Within PBEsol, TiGaSb (space group P4/nmm, No. 129) is found to have a density of states N(E) averaged over approximately EF ± 0.2 eV of 0.845 states/eV per atom, a G_Hill of 54.07 GPa, a Hill-averaged Young's modulus of 137.3 GPa, a second-order elastic constant C11 of 156.6 GPa, a second-order elastic constant C12 of 84.24 GPa and a second-order elastic constant C13 of 65.86 GPa.